Simulation summary

Q: What does r2SCAN meta-GGA give for the gold/Cd2SeTe (110) interface?
A: The interface energy is 0.66 J/m².